Calculated properties

LAK ΔSCF on r2SCAN geometries gives a metal with a share of the trapped electrons at an O vacancy (charge 0) in In-Ga-Zn oxide (amorphous, 3:2:1 metal atomic ratio) (remark: not checked against measurements; a learned potential made the glass; some sites aren't minima in HSE06; some sites include a lasting rearrangement of the glass) a core-level Ga 2p binding-energy shift (relative to its element's mean in the defect-free film, mean over 19 sites where that is Ga) of -0.50 eV, a core-level Ga 2p binding-energy shift (relative to its element's mean in the defect-free film, lowest of 19 sites where that is Ga) of -0.80 eV, a core-level Ga 2p binding-energy shift (relative to its element's mean in the defect-free film, highest of 19 sites where that is Ga) of -0.04 eV and a scatter (1σ) of the core-level Ga 2p binding-energy shift (over 19 sites where that is Ga) of 0.20 eV.

LAK ΔSCF on r2SCAN geometries gives a Ga atom (neighbours O at 1.78, 1.84, 1.88 and 2.09 Å; nearest metal Ga at 3.11 Å; 1.68 Å from the defect) at an O vacancy (charge +2; the missing O was bonded to 3 Ga; nearest metals Ga at 1.7 Å, Ga at 2.4 Å, Ga at 2.7 Å, Ga at 2.9 Å and Ga at 3.2 Å) in amorphous GaZnO_x (Ga/Zn = 5/1) (remark: not checked against measurements; a learned potential made the glass; without the cell's charged background, about 0.2 eV higher per unit of positive charge) a core-level Ga 2p binding-energy shift (relative to its element's mean in the defect-free film) of 0.40 eV.

r2SCAN ΔSCF gives a Ga atom (neighbours O at 1.80, 1.83 and 1.86 Å; H at 1.59 Å; nearest metal Ga at 3.03 Å; 1.59 Å from the defect) at an O vacancy holding two H (charge 0; as two H on metals; the missing O was bonded to 2 Ga and 1 Zn; nearest metals Ga at 1.6 Å, Ga at 2.1 Å, Zn at 2.1 Å, Ga at 3.2 Å and In at 3.5 Å) in In-Ga-Zn oxide (amorphous, 10:1:1 metal atomic ratio) (remark: not checked against measurements; a learned potential made the glass; includes a lasting rearrangement of the glass) a core-level Ga 2p binding-energy shift (relative to its element's mean in the defect-free film) of -0.17 eV.

r2SCAN ΔSCF predicts that a Ga atom (neighbours O at 1.86, 1.87 and 1.87 Å; H at 1.64 Å; nearest metal Ga at 3.01 Å; 1.64 Å from the defect) at interstitial H (charge -1; as H on metal; nearest metals Ga at 1.6 Å, In at 1.9 Å, Ga at 2.9 Å, In at 3.3 Å and Ga at 3.4 Å) in amorphous In-Ga-Zn oxide (In:Ga:Zn = 2:3:1) (remark: not checked against measurements; a learned potential made the glass; usually not the lowest form at this charge; includes a lasting rearrangement of the glass; without the cell's charged background, about 0.2 eV higher per unit of positive charge) has a core-level Ga 2p binding-energy shift (relative to its element's mean in the defect-free film) of 0.08 eV.